| Compound | System | Method | Remark | Bader charge of the reacting Si atom at the transition state [e] | Bader charge of the reacting Cl atom at the transition state [e] | Bader charge of the reacting O atom at the transition state [e] | Bader charge of the reacting H atom at the transition state [e] |
|---|---|---|---|---|---|---|---|
| β-Si3N4(0001) with 6.0 NH2 and 6.0 NH per nm² | etch step (*N)2(*NH)SiCl + H2O(g) → (*N)2(*NH)Si(OH) + HCl(g) (H2O replacing Cl), 1.50 nm² cell | r2SCAN+rVV10 | the saddle may be that of another motion; charges from the smooth valence density | 2.95 | -0.78 | -1.32 | 0.65 |